At the PBE-D3(BJ) level, AFI-type SiO2 at 250 K and 1 bar shows an energy relative to quartz of 9.4 kJ/mol per T.